DFT results

compound & case & theory & remark & computed band gap [eV] \\
\hline
antipolar o-ZrO$_{2}$ (Pbca) & film constrained in plane to the (101) net of the polar phase, biaxially strained by +1%, in its own energetically favored orientation & LDA & not checked against measurements & 3.79 \\